Calculated properties

Within DFT (r2SCAN), NaScCr₂O₈ [I-4m2, tetragonal] is found to have a ρ of 3.44 g/cm^3, an energy relative to competing phases of -30 meV/atom and an atomization energy per atom of 5.20 eV per atom. Within r²SCAN+rVV10, CsFe₂P₂ [I4/mmm, tetragonal] is found to have a ρ of 4.73 g/cm^3, an energy relative to competing phases of -38 meV/atom, an atomization energy per atom of 4.04 eV per atom and a DOS(E_F) of 0.38 per eV per atom. In experiments on LiReO4 (P-1), the density is 4.81 g/cm³. LiReO₄ [P2/c, monoclinic] was studied in r²SCAN+rVV10, where its ρ equals 6.65 g/cm^3, its energy relative to competing phases equals 18 meV/atom and its atomization energy per atom equals 5.48 eV per atom. Bi2TeS2 [R3m] was studied in r²SCAN+D4, where its ρ equals 6.97 g/cm^3 and its energy relative to competing phases equals 21 meV/atom.